Calculated properties

hybrid DFT (HSE06) run on HfZr2Ru3 (#123), uniaxial strain ∥ [001]: -3% finished: calculated energy band gap = 0.00 eV